At the HSE06 ΔSCF on r2SCAN+rVV10 geometries level, a surface Hf atom (bonded to 6 O, and to O of the adsorbate; 1.8 Å below the adsorbate-free surface's top heavy atom) beside intact adsorbed CO2 on hydroxylated monoclinic HfO$_2$ ($\bar{1}$11) facet with 2.3 terminal OH and 2.3 μ-OH groups per nm² (surface coverage 0.76 nm⁻²) (remark: its lab check passed, but had no case like this; its calibration, in a metal, may not carry over; at best metastable, as a reacted form is lower; less sure for a transition metal in a compound) shows an E$_B$(Hf 4f7/2) (adsorbate-free surface E$_{vac}$ = 0, calibrated to one experimental line) of 21.54 eV.